Task: estimate the r2SCAN+rVV10 shifted to the HSE06 gap result for C₆H₁₀O₃ in P3₂.
Answer: n(E ⊥ c) at 589 nm 1.56 and refractive index nc at 589 nm 1.61

Task: estimate the r2SCAN+rVV10 result for C6H8AgBrN2 in P21/c.
Answer: Ag 4d PDOS per atom integrated over occupied states 9.9, VBM-referenced center of mass of the occupied Ag 4d partial DOS -1.96 eV, C 2p PDOS per atom integrated over occupied states 2.8, VBM-referenced center of mass of the occupied C 2p partial DOS -5.71 eV, N 2p PDOS per atom integrated over occupied states 3.8 and VBM-referenced center of mass of the occupied N 2p partial DOS -5.26 eV

Task: estimate the r2SCAN meta-GGA result for Pt₇Sc in Fm3̄m.
Answer: V/N 16 A^3/atom

Task: estimate the r2SCAN meta-GGA result for Ta₄C₃ in C2/m.
Answer: mean imaginary dielectric constant ε₂ due to interband transitions at wavelengths of 800 to 2500 nm 34

Q: What does r2SCAN meta-GGA give for Eu₆BaH₂Si₃B₆O₂₆ in P6mm?
A: The principal EFG component Vzz at the Ba site is 14.0 ×10²¹ V/m², the asymmetry parameter of the electric field gradient at Ba is 0.00, the size of the Ba NMR quadrupolar coupling CQ is 79.7 MHz, the highest zero-field quadrupole resonance frequency of the Ba nuclei is 39.9 MHz, the principal EFG component Vzz at the H site is 4.00 ×10²¹ V/m² and the asymmetry parameter of the electric field gradient at H is 0.00.

Q: What does r2SCAN meta-GGA give for RaSrLuBiO6 in Pc?
A: The energy above hull (E_hull) is 26 meV atom⁻¹, the E_coh is 5.31 eV/atom, the crystallographic density Dx is 8.60 g/cc and the formation enthalpy with spin-orbit coupling is -2.570 eV/atom.

Task: estimate the r2SCAN with spin–orbit coupling result for rhombohedral perovskite lanthanum orthochromite.
Answer: m_orb(Cr) for M ∥ c -0.024 μB and Cr orbital magnetic moment (spin quantization axis along a) -0.022 μB

Q: What does r2SCAN+rVV10 give for C₁₅H₁₈ClNO₄S in P2₁?
A: The heat of formation is -0.3 eV/atom.